Rb2MgMnF6 (P4/mmm) was studied in DD-r2SCANH (remark: not the ground state), where its calculated largest eigenvalue gap in the neighborhood of the Fermi level equals 8.506 eV, its calculated E_gap (HOMO-LUMO) equals 8.506 eV and its maximum atom-resolved spin moment equals 4.692 μB.

Within HSE, La incorporated on the Y sublattice (LaY) in Y4ScSe4 (I4/m) (1/16 substitution) is found to have a substitution energy E_sub of -0.20 eV.

Within HSE, Mg incorporated on the In sublattice (MgIn) in LaNiIn (P31m) (1/9 substitution) is found to have a substitution energy E_sub of 0.70 eV.

Within rVV10, Ga substituting for Mo in 2H-MoS2 (P63/mmc) (1 in 8) is found to have a calculated largest eigenvalue gap in the neighborhood of the Fermi level of 0.517 eV and a calculated E_gap (HOMO-LUMO) of 0.000 eV.

The (100) surface of Ag2GaBO4 (I-4) (7.3 Å film) was studied in r²SCAN, where its surface energy σ equals 1.31 J/m^2.

A (11-20)-oriented surface of HfCuZn (P-6m2) (8.6 Å slab) was studied in r2SCAN+SOC, where its work function equals 4.51 eV.

Within GGA-PBEsol, the (100) surface of CsSnSe3 (P-1) (11.8 Å film) is found to have an ionization potential (IP) of 5.17 eV.

TaCo2Al5 (I4/mmm) was studied in GGA-PBEsol, where its calculated band gap E_g equals 0.00 eV.

Si substituting for Mg in zinc-blende MgSe (F-43m) (6.25% Si) was studied in SG4 (remark: doubtful), where its calculated largest eigenvalue gap in the neighborhood of the Fermi level equals 1.489 eV. Experimentally, undoped MgSe (zinc blende, F-43m) has a band gap of 4.05 eV (300 K).

A neutral Si-on-Ge antisite (site 1 of 3) in Ge3Si6C (Imm2) (50-atom cell) was studied in GFN1-xTB (tight binding), where its average DOS within approximately ±0.4 eV of the Fermi level equals 0.085 states/eV per atom.

Within r²SCAN, a (110)-oriented surface of RuNi4Ga5 (P4/mmm) (8.3 Å slab) is found to have a work function of 4.82 eV.

UMo6S8 (R-3) was studied in GGA-PBEsol, where its unit-cell edge length a equals 8.873 Å and its unit cell dimension c equals 11.32 Å. Measurements on it find a = 9.05, c = 11.32 Å (rhombohedral, hexagonal axes).